DFT results

Pb2BiCu3O7 in Pmmm (gap: HSE06) was studied in Meep, on r²SCAN, where its two-pitch best-focus delta of the mask equals 6.1 nm and its contrast for dense lines and spaces on the mask equals 98.3 %.